Simulation summary

P21/c As2Se3(010) on C2/c SrSiO3(100), fit 3; r2SCAN+rVV10 with HSE06 band edges; valence offset (film less substrate): 1.98 eV; conduction offset (film less substrate): -2.51 eV
cubic Ge(110) with an orthorhombic Sr2Ta2O7(010) overlayer, lattice match 2; r2SCAN+rVV10 with HSE06 band edges; valence offset (film less substrate): -4.23 eV; conduction offset (film less substrate): -0.543 eV